Calculated properties

- CSi3(11-20) surface (R3m, no. 160), film 6.7 angstroms in thickness: WC WF 4.70 eV